At the TPSS level, MnCu2Al in Fm-3m (on the lattice of MnNi2Al) shows a density of states within about 0.2 eV of the Fermi level of 0.325 states/eV per atom, a mean Fermi velocity of 7.512 10⁵ m/s, a spin polarisation near the Fermi level of -1.06 % and a largest spin moment on one atom of 3.302 μB. Experimentally, unstrained MnCu2Al (Heusler, Fm-3m) has an ordered moment of 4 μB (for Mn).
According to PBEsol, Ga2Li2SSe3 in No. 5 has a static dielectric constant of 8.5.